{"compound": "gaseous IrClBr2⁻", "system": "doublet, anion of: dibromochloroiridium", "method": "ωB97M-V//ωB97X-D3(BJ)", "remark": "a ground state's spin is unsure", "Eel(quartet) − Eel(doublet) [eV]": 0.09}
{"compound": "gaseous Ir(Me-amd)⁻", "system": "doublet, rearranged, anion of: (N,N'-dimethylacetamidinato)iridium", "method": "B2GP-PLYP-D3(BJ)//ωB97X-D3(BJ)", "remark": "spin-contaminated", "Eel(quartet) − Eel(doublet) [eV]": 0.07}
{"compound": "gaseous WSF2⁻", "system": "doublet, anion of: difluorosulfidotungsten", "method": "r²SCAN-D4//ωB97X-D3(BJ)", "Eel(quartet) − Eel(doublet) [eV]": 0.24}
{"compound": "gaseous TaCl2(NMe2)⁻", "system": "doublet, anion of: dichloro(dimethylamido)tantalum", "method": "B2GP-PLYP-D3(BJ)//ωB97X-D3(BJ)", "remark": "a ground state's spin is unsure", "Eel(quartet) − Eel(doublet) [eV]": 0.20}
{"compound": "gaseous FeBr2(CO)4⁺", "system": "doublet, cation of: dibromotetracarbonyliron", "method": "ωB97M-V//ωB97X-D3(BJ)", "Eel(quartet) − Eel(doublet) [eV]": 0.60}
{"compound": "gaseous OsH4⁺", "system": "doublet, cation of: osmium tetrahydride", "method": "PBE0-D3(BJ)//ωB97X-D3(BJ)", "Eel(quartet) − Eel(doublet) [eV]": 0.24}
{"compound": "gaseous MoCl2(PMe3)2⁻", "system": "doublet, anion of: dichlorobis(trimethylphosphine)molybdenum", "method": "B2GP-PLYP-D3(BJ)//ωB97X-D3(BJ)", "remark": "a ground state's spin is unsure", "Eel(quartet) − Eel(doublet) [eV]": 0.23}
{"compound": "gaseous MoCp2Me2⁻", "system": "doublet, anion of: bis(cyclopentadienyl)dimethylmolybdenum", "method": "PBE0-D3(BJ)//ωB97X-D3(BJ)", "Eel(quartet) − Eel(doublet) [eV]": 0.18}